FeAl2S4 in I-4 / HSE / computed least direct gap: 3.28 eV